Calculations on CoFe₂Mn (space group R-3m) (+2% [11-20] uniaxial strain) with DFT (PBE) (remark: doubtful) yield a density of states within about 0.2 eV of the Fermi level of 1.330 states/eV per atom, a mean Fermi velocity of 2.788 10⁵ m/s, a spin polarisation near the Fermi level of -14.67 %, a largest spin moment on one atom of 1.915 μB, an energy relative to the unstrained cell of 2.434 meV/atom and a uniaxial stress, positive in tension of 3.481 GPa.